Calculated properties

Q: What does DFT (r2SCAN) give for BaCaMg2Sn2 [P-3m1]?
A: The small-sphere absorption in water over the 400–700 nm range is 12 μm²/μm³ and the small-sphere absorption in water over the 700–1350 nm range is 2.6 μm²/μm³.

Task: estimate the DFT (r2SCAN) result for SrCu2Ga [P6_3/mmc].
Answer: small-sphere absorption in water over the 400–700 nm range 41 μm²/μm³ and small-sphere absorption in water over the 700–1350 nm range 3.8 μm²/μm³